Calculated properties

formula & space group & case & functional & calculated energy gap [eV] & measured \\
\hline
CoNiSi₄ & P4/mmm, no. 123 & (1 0 1) slab, film thickness 9.2 Å & PBE+rVV10L & 0.00 & - \\
zinc-blende CuCl & - & (1 1 0) slab, film thickness 11.2 Å & r2SCAN+D3(BJ) & 1.83 & bulk CuCl (zincblende, F-43m): band gap = 3.4 eV \\
KMgAs & P6₃mc, no. 186 & (112̄0) slab, film thickness 4.5 Å & PBEsol & 1.03 & - \\
ZnSe & - & (1 1 0) slab, film thickness 10.0 Å & PBE0@PBE & 3.53 & bulk ZnSe (F-43m): band gap = 2.6 eV (300 K) \\